DFT results

formula & symmetry & case & method & remark & density of states within about 0.4 eV of the Fermi level [states/eV per atom] \\
\hline
La5Sn3Cl & P63/mcm & neutral N interstitial, 36-atom cell & r²SCAN & doubtful: the average over energy may be far from the value at the Fermi level itself, and can even change the other way & 0.675 \\
Zr6FeAs2 & P-62m & P substituting for As, 1 in 6 & MS1 & - & 0.884 \\
WHfSi & Pnma, No. 62 & Ru on the Hf site, 1/8 substitution & r²SCAN+SOC & - & 0.395 \\
Sn$_3$Te & P4/mmm, No. 123 & S on the Te site, 1/8 substitution & r²SCAN & - & 0.397 \\